Computed values

r²SCAN gives an N vacancy near the interface of SiO2 on Si3N4 (model 2) (distance to interface 2 = 4.9 Å, in a-Si3N4, Si coordination number 3) (remark: one site in one model; a metastable level in HSE06; the carrier is trapped on other atoms nearby; its rebonding leaves an atom further out short of a bond; the same calculation in HSE06 missed its lab check) a +3/+2 trap level above the valence band edge of amorphous Si3N4 of 1.01 eV.